Calculated properties

| Crystal | Symmetry | Theory | Result |
|---|---|---|---|
| RhBa₄ | Cmmm, No. 65 | r²SCAN+rVV10 | surface energy of the most stable facet and termination 0.30 J/m^2; WF of the most easily formed facet in its most stable termination 2.43 eV |
| IrW₅Ta₆ | Immm, No. 71 | r²SCAN+rVV10 | surface energy of the most stable facet and termination 3.14 J/m^2 |
| Mn₄Y₃LaSi₄ | P4mm, No. 99 | r2SCAN meta-GGA | surface energy of the most stable facet and termination 1.32 J/m^2; WF of the most easily formed facet in its most stable termination 3.14 eV |
| ZrGe₂ | Cmcm, No. 63 | r2SCAN meta-GGA | surface energy of the most stable facet and termination 1.13 J/m^2; WF of the most easily formed facet in its most stable termination 4.70 eV |
| PtBaGe | P2₁3, No. 198 | r²SCAN+rVV10 | surface energy of the most stable facet and termination 0.91 J/m^2 |
| OsMo₅Ta₆ | Immm, No. 71 | r²SCAN+rVV10 | surface energy of the most stable facet and termination 3.23 J/m^2; WF of the most easily formed facet in its most stable termination 4.86 eV |
| Hf₈C₅ | R3̄m, No. 166 | r2SCAN meta-GGA | surface energy of the most stable facet and termination 1.97 J/m^2; WF of the most easily formed facet in its most stable termination 3.65 eV |
| Pb₄Au | Ccce, No. 68 | r2SCAN meta-GGA | surface energy of the most stable facet and termination 0.25 J/m^2; WF of the most easily formed facet in its most stable termination 3.67 eV |
| Bi₂MnHf₄ | I4/mcm, No. 140 | r²SCAN+rVV10 | surface energy of the most stable facet and termination 0.78 J/m^2; WF of the most easily formed facet in its most stable termination 4.81 eV |
| Zr₄AsTe₅ | C2/m, No. 12 | r2SCAN meta-GGA | surface energy of the most stable facet and termination 0.05 J/m^2; WF of the most easily formed facet in its most stable termination 5.04 eV |
| GaRhSc₂ | P4/mmm, No. 123 | r2SCAN meta-GGA | surface energy of the most stable facet and termination 1.36 J/m^2; WF of the most easily formed facet in its most stable termination 3.79 eV |
| Ni₃Ba₂ | P3̄m1, No. 164 | r²SCAN+rVV10 | surface energy of the most stable facet and termination 0.34 J/m^2; WF of the most easily formed facet in its most stable termination 2.80 eV |
| Nb2AlC MAX phase | P63/mmc | r2SCAN meta-GGA | surface energy of the most stable facet and termination 2.16 J/m^2; WF of the most easily formed facet in its most stable termination 4.06 eV |
| Sb₃Se₂ | R3̄m, No. 166 | r²SCAN+rVV10 | surface energy of the most stable facet and termination 0.26 J/m^2; WF of the most easily formed facet in its most stable termination 4.80 eV |
| RuSc₃C₄ | Immm, No. 71 | r2SCAN meta-GGA | surface energy of the most stable facet and termination 1.89 J/m^2; WF of the most easily formed facet in its most stable termination 2.16 eV |
| Cd₆Cu | Cmcm, No. 63 | r2SCAN meta-GGA | surface energy of the most stable facet and termination 0.52 J/m^2; WF of the most easily formed facet in its most stable termination 3.95 eV |
| Al₂Fe₃Nb | C2/m, No. 12 | r2SCAN meta-GGA | surface energy of the most stable facet and termination 1.93 J/m^2; WF of the most easily formed facet in its most stable termination 4.27 eV |
| AlZr₆Te₂ | P6̄2m, No. 189 | r2SCAN meta-GGA | surface energy of the most stable facet and termination 0.51 J/m^2; WF of the most easily formed facet in its most stable termination 4.87 eV |
| ZrYN₂ | R3̄m, No. 166 | r2SCAN meta-GGA | surface energy of the most stable facet and termination 1.37 J/m^2; WF of the most easily formed facet in its most stable termination 1.75 eV |
| Ce3GaN | Pm-3m | r2SCAN meta-GGA | surface energy of the most stable facet and termination 0.70 J/m^2; WF of the most easily formed facet in its most stable termination 2.36 eV |
| Sn₂RuLa | Cmcm, No. 63 | r2SCAN meta-GGA | surface energy of the most stable facet and termination 0.68 J/m^2 |
| Cu₂GeTe₂Se | Imm2, No. 44 | r²SCAN+rVV10 | surface energy of the most stable facet and termination 0.43 J/m^2; WF of the most easily formed facet in its most stable termination 4.66 eV |
| Zr3O | P6322 | r2SCAN meta-GGA | surface energy of the most stable facet and termination 1.76 J/m^2 |
| AlFe₃Zr₂ | P6₃/mmc, No. 194 | r2SCAN meta-GGA | surface energy of the most stable facet and termination 1.52 J/m^2; WF of the most easily formed facet in its most stable termination 4.45 eV |
| Re₂N | P6₃/mmc, No. 194 | r2SCAN meta-GGA | surface energy of the most stable facet and termination 1.18 J/m^2; WF of the most easily formed facet in its most stable termination 5.79 eV |
| Zr₃PSe₃ | P2₁/m, No. 11 | r2SCAN meta-GGA | surface energy of the most stable facet and termination 0.34 J/m^2; WF of the most easily formed facet in its most stable termination 4.38 eV |
| Sc₄S₃ | Cmmm, No. 65 | r2SCAN meta-GGA | surface energy of the most stable facet and termination 0.72 J/m^2; WF of the most easily formed facet in its most stable termination 2.86 eV |
| Sc2ZnN | P63/mmc | r2SCAN meta-GGA | surface energy of the most stable facet and termination 1.64 J/m^2 |
| ZrCeSb | I4/mmm, No. 139 | r2SCAN meta-GGA | surface energy of the most stable facet and termination 0.95 J/m^2 |
| La₃Te₂S | P3̄m1, No. 164 | DFT-LDA | surface energy of the most stable facet and termination 0.60 J/m^2; WF of the most easily formed facet in its most stable termination 2.96 eV |
| NiMg₂Sc | I4/mmm, No. 139 | r2SCAN meta-GGA | surface energy of the most stable facet and termination 0.78 J/m^2; WF of the most easily formed facet in its most stable termination 3.33 eV |
| ScRhSi2 | Pnma | r2SCAN meta-GGA | surface energy of the most stable facet and termination 1.57 J/m^2; WF of the most easily formed facet in its most stable termination 4.31 eV |